compound & space group & functional & cell volume per atom [Å3/atom] \\
\hline
ThHfN$_2$Te & Pmmm & DFT (r2SCAN) & 20.6 \\